Calculated properties

According to r2SCAN meta-GGA, TiGeO$_{4}$ (No. 119) (biaxially strained by -3.6% in the (110) plane) has a minimum optical phonon frequency ω$_{min}$ at the Γ point (imaginary modes negative) of 180.4 cm^-1, an ε$_{∞}$ (isotropic average) of 4.841 and a zero-frequency electronic refractive index (directional average) of 2.200.
According to r2SCAN meta-GGA, SnGe5C2 (R3m) has a lattice constant a of 3.732 Å, a lattice parameter c of 37.29 Å, a D$_{calc}$ of 5.602 g/cm³, an avg. NN distance r$_{NN}$ of 2.131 Å, a shortest C–neighbor distance in the first coordination shell of 1.533 Å and a longest C bond length in the first coordination shell of 1.533 Å.
At the r2SCAN+D3(BJ) level, Mg$_{2}$Al$_{2}$S$_{2}$Se$_{3}$ (No. 164) (-4.5% uniaxial deformation along [1$\bar{1}$00], cell otherwise fixed) (remark: without LO-TO splitting) shows a highest Γ-point phonon frequency of 596 cm^-1.
At the PET-MAD-S 1.6 (machine-learned potential) level, Ti$_{6}$Ga$_{2}$C (No. 123) (+2% uniaxial deformation along [001], cell otherwise fixed) shows a strain energy per atom of 2.575 meV per atom and a uniaxial stress (+ tensile, − compressive) of 2.678 GPa.
According to HISS, Pd$_{3}$Au (No. 139) (remark: doubtful: it relaxed to a cell whose proportions differ from the given one's by over 8%) has a density of states N(E) averaged over approximately E$_{F}$ ± 0.2 eV of 0.663 states/eV per atom and an avg. Fermi velocity v$_{F}$ of 5.249 10⁵ m/s.
According to vdW-DF3-opt2, YAu$_{5}$As (No. 123) (with the lattice vectors of YPt$_{5}$As) has a density of states N(E) averaged over approximately E$_{F}$ ± 0.2 eV of 0.406 states/eV per atom.
According to r2SCAN meta-GGA, HfSn2GeO8 (C2/m) has an average distance from the Sn site to its 6 nearest neighbors of 2.062 Å.
According to DFT-LDA, Cs$_{2}$Cd$_{2}$SPo$_{2}$ (No. 12) has a mean atomic volume of 36.9 Å³ per atom.
At the MACE-MPA-0+D3(BJ) (machine-learned potential) level, AlInSi2S6 (Cm) (+1.2% uniaxial strain along [100]) shows a minimum optical phonon frequency ω$_{min}$ at the Γ point (imaginary modes negative) of 48.64 cm^-1.
At the r2SCAN+D3(BJ) level, AuAsS$_{2}$ (No. 6) shows a computed E$_{g}$ of 0.42 eV.
At the DFT-LDA level, Bi$_{2}$TaNbO$_{8}$ (No. 3) (remark: doubtful: it includes the strain energy of another functional's geometry) shows an energy relative to the composition-weighted average of BiNbO$_{4}$ and BiTaO$_{4}$ in their P2/c forms of 0.317 meV per atom.
According to DFT-LDA, Ti$_{3}$TeSe (No. 63) has a density of states N(E) averaged over approximately E$_{F}$ ± 0.4 eV of 0.783 states/eV per atom and a highest Gamma-point phonon wavenumber of the calculated cell of 316.5 cm^-1.